compound, space group, case, theory, remark, result
formation of the GeCl(OH)2⁺/Cl⁻ ion pair in electron collisions with free GeCl2(OH)2 molecules, -, -, B2GP-PLYP-D3(BJ)//ωB97X-D3(BJ), not checked against measurements, 0 K thermochemical threshold energy 8.39 eV
cubic diamond (C), -, "O on a lattice site adjacent to Ge on a lattice site, charge 0, atom: O with 2 C at 1.41 Å and 1 Ge at 1.76 Å, part of the defect", r2SCAN ΔSCF, such values missed their lab check, O 1s core-level shift with respect to the oxygen interstitial in the 0 charge state 1.28 eV; initial-state contribution to the O 1s core-level shift relative to interstitial O in charge state 0 2.01 eV; final-state component of the O 1s CLS (vs. O_i with q = 0) -0.73 eV
Co, Fm-3m, "free-standing 0.61 nm diameter [110] nanowire, 7 atoms per repeat, 300 K, current along the wire", PBEsol, not checked against measurements; a lower magnetic state may have been missed, ballistic quantum conductance at ΔEF = -0.2 eV 6.57 G₀; ballistic quantum conductance at ΔEF = -0.1 eV 7.37 G₀; ballistic quantum conductance at ΔEF = +0.1 eV 6.98 G₀; ballistic quantum conductance at ΔEF = +0.2 eV 7.39 G₀
"breaking of the Ga-O bond in a cluster model of Ga2O3, Ga(OH)F(H2O)-OGa(OH)2(H2O), on reaction with HF in the aqueous phase", -, "3 additional explicit H₂O, etchant at 1 mol L⁻¹, path starting with binding of the new group at the metal center", ωB97M-V/SMD//B3LYP-D4, "this method missed its lab check; the metal has fewer neighbors than in many solids, so may react far more easily than its film; the metal may hold too few waters; ωB97M-V's barriers on metals are below measured ones; forms with a further bridge, which can be much lower, were left out", electronic part (gas phase) of the Gibbs activation barrier at 25 °C 19.4 kJ/mol; continuum solvation correction ΔΔG_solv to the free-energy barrier at 25 °C 25.9 kJ/mol; zero-point energy contribution to the Gibbs free energy of activation at 25 °C -5.4 kJ/mol; thermal enthalpy term ΔH‡_therm of the Gibbs energy of activation at 25 °C -2.4 kJ/mol; entropic barrier −TΔS‡ at 25 °C 3.8 kJ/mol
non-crystalline Ga-Zn oxide of metal composition Ga:Zn = 1:5, -, "Zn atom (bonded to 4 O; 3.16 Å from the defect) at interstitial H (charge -1; as H on metal; nearest metals Zn at 1.6 Å, Zn at 2.7 Å, Zn at 2.8 Å, Zn at 3.0 Å and Zn at 3.2 Å)", LAK on r2SCAN geometries, such values missed their lab check; a learned potential made the glass; usually not the lowest form at this charge; includes a lasting rearrangement of the glass, zinc-67 quadrupolar coupling C_Q -21.2 MHz
"Al-substituted InAs (F-43m, In-site dopant fraction 6.25%, dopant concentration 1.1×10²¹ cm⁻³)", -, "ordered neutral dopants, r2SCAN+rVV10 lattice parameters of the pristine host, spin-orbit coupling neglected", LAK on r2SCAN geometries, not checked against measurements, "CB velocity ratio (doped/undoped, corrected for zone folding, at the EF expected for 1 e⁻ per dopant) 0.99; spectral weight retained by the unfolded CB at the energy that one electron per dopant would fill it to 98 %; projection of the conduction band onto Al atoms at the Fermi energy for one electron per dopant atom 1.7 %; projected weight of the undoped conduction band on the atom to be replaced, at the level one electron per dopant would reach 3.3 %"
dissociation of adsorbed SiBrCH3 into adsorbed CH3 and SiBr on the Si-terminated (112) surface of tetragonal MoSi2, -, -, RPBE//rev-vdW-DF2, the surface itself rearranges, forward activation barrier from the adsorbed reactant 1.26 eV
a-Si3N4 surface bearing 4.3 NH2 groups and 4.3 NH groups per nm², -, "reaction [C7H5O2]* + Ru(EtCp)2 → EtCp* + [C7H5O2]Ru(EtCp) (Ru(EtCp)2 = bis(ethylcyclopentadienyl)ruthenium) at a full inhibitor layer of benzoic acid (bound by PhCOOH + NH2* → C7H5O2* + NH3; 4.3 per nm²), less one molecule per cell,, 1.16 nm² supercell", optB88-vdW//r2SCAN+rVV10, "not checked against measurements; from a constrained structure, not a true saddle; its edge-sharing tetrahedra may be unusually reactive; one patch of a glass that a learned potential made; the slab has a lower form", "apparent activation energy relative to the separated reactants 5.86 eV; ETS − EIS, with the adsorbed state as initial state (IS) 6.92 eV"
non-crystalline Ga-Zn oxide of metal composition Ga:Zn = 5:1, -, "O atom (bonded to 2 Ga and 1 Zn; 2.08 Å from the defect) at interstitial H (charge +1; as a hydroxyl; nearest metals Ga at 2.5 Å, Ga at 2.5 Å, Zn at 2.6 Å, Zn at 2.9 Å and Ga at 3.1 Å)", HSE06 on r2SCAN geometries, such values missed their lab check; a learned potential made the glass, C_Q (e²qQ/h) of ¹⁷O 5.33 MHz
insertion SiH2Cl2(g) + SiF2(g) → SiH2ClSiClF2(g), -, -, ωB97M-V//ωB97X-D3(BJ), this method missed its lab check on activation energies, enthalpy barrier at 298 K with respect to the free reactants on the singlet potential energy surface 63.6 kJ/mol
"1,3-dimethylimidazol-2-ylidene adsorbed on Si0.5Ge0.5(100)-(2×1), with one H on each dimer atom", -, "coverage 0.82 per nm², reacted: C5H9N2 (with H from the surface, unbound)", r2SCAN+rVV10, not checked against measurements; one random arrangement of the alloy; other products may be lower, reactive adsorption energy from the gas (negative if exothermic) -1.17 eV
the reaction Co(CO)* → Co* + CO* on Si-terminated CoSi2(111) precovered with 16.1 Si per nm², -, 1.12 nm² cell, optB88-vdW//rev-vdW-DF2, the same calculation in rev-vdW-DF2 missed its lab check on clean surfaces' barriers; the saddle has no imaginary mode on a rigid slab; the top lies below the separated reactants or products, "forward activation barrier from the adsorbed reactant 1.81 eV; reverse barrier referenced to the products adsorbed separately -0.02 eV; coverage-induced shift of the transition-state energy from its clean-surface value, both relative to the gas phase 0.82 eV"
bare Cu(111) slab, -, "Zn atom (in C2H5Zn; bonded to C, and to 3 Cu of the surface) of reacted ZnEt2 (split into C2H5Zn (on Cu) and C2H5 (on Cu)), coverage = 0.67/nm2", r2SCAN ΔSCF on r2SCAN+rVV10 geometries, "its lab check passed, but had no case like this; its calibration, in a metal, may not carry over; other products may be lower", "EB(Zn 2p3/2) (EF = 0, calibrated to one experimental line) 1021.26 eV"
fcc-Cu(111)/C40-TaSi2(0001) interface, -, "layers listed bottom to top, 13:4 commensurate supercell, up to 2.4% strain, close-packed directions misaligned by 14° between successive crystals", RPBE, the same calculation in r2SCAN missed its lab check; an idealized interface, work of adhesion between lower Cu and upper TaSi2 2.20 J/m^2
gas-phase reaction Ti(NHMe)(OMe)3 → Ti(OMe)3 + NHMe, -, -, PBE0-D3(BJ), -, "Ti-L bond length in the reactant (L = leaving ligand, bound through N) 1.885 Å; total WMBO to the leaving ligand 1.03; relaxed force constant of the cleaved bond, before cleavage 331 N/m; Σq_Bader over the atoms of the leaving ligand, reactant state -0.50 e; bond snapping energy (electronic, unrelaxed fragments) 364 kJ/mol"
polar orthorhombic (Pca21) Hf0.5Zr0.5O2 with Ga on 6.25% of the cation sites and Ta on 6.25% of the cation sites, -, "stress-free, one quasi-random Hf14Zr14Ga2Ta2O64 cell", HSE06, not checked against measurements, average high-frequency dielectric constant ε∞ 4.56